crystal  symmetry  functional  remark  ΔH_mix relative to YPO4 (P6222) and YAsO4 (P6222) [meV per atom]
Y3As2PO12  C222  DFT (PBEsol)  doubtful: the cell and its end members may not have kept one structure  1.539